First-principles data

According to r2SCAN+rVV10, a Ge•(Si₂Ge) dangling bond near the relaxed Si0.75Ge0.25(001)/SiO2 boundary (0.9 Å into the Si0.75Ge0.25 from interface 1, total charge 0, reaction: Ge• + HCl → Ge-Cl + H) (remark: one path at one site in one model; the released atom ends up bonded, not free; an end point may not be fully relaxed; more than one step, with one saddle converged; not checked against measurements) has a saddle-point energy relative to the neutral dangling bond and HCl at infinite separation of 0.75 eV. At the hybrid DFT (HSE06) level, a silicon dangling bond back-bonded to three silicon atoms near the interface of SiO2 with Si(001) (model #3) (0.8 Å into the Si from interface 2, total charge 0, reaction: Si• + HCl → Si-Cl + H) (remark: one path at one site in one model; the released atom ends up bonded, not free; may include a change elsewhere in the stack; not checked against measurements) shows a saddle-point energy relative to the neutral dangling bond and HCl at infinite separation of 1.61 eV and an EFS relative to neutral DB + HCl(g) of 0.50 eV.